Calculated properties

NaCaSb (F-43m) by DFT (LDA) => formation energy -0.81 eV/atom
HfZrTi2Se8, sheet, +0.5% uniaxial strain in its plane, at right angles to a shortest lattice vector by DFT-HSE06 => a-axis lattice constant 7.325 angstrom, b-axis lattice constant 12.77 angstrom, average nearest-neighbor distance ⟨dNN⟩ 2.585 angstrom, thickness excluding van der Waals radii 3.101 angstrom, distance from titanium to the closest atom in its first coordination shell 2.570 angstrom, distance from Ti to its farthest first-shell neighbor 2.573 angstrom
ZnGaF5 (Immm) by PBEsol+D3(BJ) (remark: doubtful) => harmonic mean of the directional hole effective masses 3.140 m₀
Ge7Se6Te (C2/m) by DFT-HSE06 => calculated Eg^dir 0.262 eV